DFT results

PET-OMat-S (machine-learned potential) predicts that tetragonal BaNi$_{2}$GePb (space group I4mm) has a lowest optical phonon at the zone centre (negative if imaginary) of -54.84 cm⁻¹. DFT-PBEsol predicts that orthorhombic ScAgSTe (space group Pmm2) has a lowest optical phonon at the zone centre (negative if imaginary) of 65.58 cm⁻¹. PET-OMat-S (machine-learned potential) gives orthorhombic FePtNi$_{2}$ (space group Pmma) a lowest optical phonon at the zone centre (negative if imaginary) of 92.49 cm⁻¹. MACE-MPA-0+D3(BJ) (machine-learned potential) predicts that BiTaC2 (space group R3m) (remark: doubtful: it relaxed to a cell whose proportions differ from the given one's by over 8%) has a lowest optical phonon at the zone centre (negative if imaginary) of 45.25 cm⁻¹. PET-OMat-S (machine-learned potential) gives Ru2CoNiAl4 (space group R-3m) a lowest optical phonon at the zone centre (negative if imaginary) of 139.7 cm⁻¹. PET-OMAD-S (machine-learned potential) gives trigonal Hg$_{3}$STe$_{2}$ (space group P3m1) (uniaxial [0001] strain of -0.75%) a lowest optical phonon at the zone centre (negative if imaginary) of 12.66 cm⁻¹. optB88-vdW gives tetragonal La$_{2}$Ag$_{4}$TlCd (space group P4/mmm) a lowest optical phonon at the zone centre (negative if imaginary) of -28.47 cm⁻¹. PET-OMat-S (machine-learned potential) predicts that orthorhombic NbCoCu (space group Imma) has a lowest optical phonon at the zone centre (negative if imaginary) of -31.01 cm⁻¹. DFT-r2SCAN predicts that cubic BaPd$_{2}$ (space group Fd-3m) (same cell size and shape as CaPd$_{2}$) has a lowest optical phonon at the zone centre (negative if imaginary) of 83.55 cm⁻¹. DFT (LDA) gives orthorhombic Ge$_{2}$SSe (space group Pmn2$_{1}$) (remark: doubtful: it relaxed to a cell whose proportions differ from the given one's by over 8%) a lowest optical phonon at the zone centre (negative if imaginary) of 41.97 cm⁻¹. DFT-PBE gives cubic Mo$_{3}$Pt (space group Pm-3m) a lowest optical phonon at the zone centre (negative if imaginary) of 135.4 cm⁻¹. DFT-PBEsol predicts that trigonal S1 Se1 Sn3 Te1 (space group P3m1, no. 156) has a lowest optical phonon at the zone centre (negative if imaginary) of 34.37 cm⁻¹.